crystal & case & method & remark & infrared intensity (per cell, field normal to the surface) [km/mol] \\
\hline
bare Rh(111) surface & band of the symmetric Rh-Al stretch of Al bonded to two C and three Rh (mixed with the motion of the slab's own bonds; one mode per cell) at the reacting site after the step AlMe3 → AlMe2* + Me*, slab model with a cell area of 1.0 nm² & rev-vdW-DF2 & not checked against measurements; the product may have lower forms & 3.3 \\
a-Si$_3$N$_4$ with NH$_2$ and NH surface densities of 4.3 and 4.3 nm⁻² & band of the symmetric N-H stretch of NH2 bonded to Si (the lower in wavenumber of 2 such; one mode per cell) at the reacting site after the step N-H* + SiMe3(NMe2) → N-SiMe3* + HNMe2, slab model with a cell area of 1.2 nm² & rev-vdW-DF2 & not checked against measurements; one small patch, and a learned potential made the glass; the product may have lower forms & 0.8 \\